Crystal	Symmetry	Case	Functional	Remark	Result
HfO2 (hafnium dioxide)	-	(100) surface slab, t ≈ 7 Å, outermost O atoms replaced with S	BLYP	-	vacuum work function 3.91 eV
tantalum vanadium carbide (Ta2VC3)	Immm	(001) surface, d_slab = 9.3 Å	r2SCAN meta-GGA	-	density of states within about 0.2 eV of the Fermi energy 0.479 states/eV per atom
L10 NiFe	P4/mmm	(110) surface, d_slab = 7.0 Å	DFT (PBEsol)	-	surface formation energy 2.77 J/m²
TiCl3	-	Pb substituting for Ti in a sheet, 1 in 8	DFT (PBE)	-	E_vac − E_VBM 5.39 eV
Tl2VCS	P-6m2	-	DFT (PBE)	-	density of states within about 0.4 eV of the Fermi energy 0.462 states/eV per atom; spin polarization near the Fermi level 54.21 %; maximum local spin moment 1.001 μ_B
Tl3AsSe2S	Cm	-	DFT (PBE)	-	directionally averaged hole effective mass (harmonic mean) 0.472 m0; excess enthalpy over a mechanical mixture of R3m Tl3AsSe3 and R3m Tl3AsS3 0.647 meV per atom
ordered Hf0.5Zr0.5N	C2/m	-	BLYP	-	density of states within about 0.4 eV of the Fermi energy 0.319 states/eV per atom
GaAl3B2As5P	Cm	-	DFT (PBE)	doubtful: the gap is so narrow that the bands may be inverted	electron band mass 0.27 m0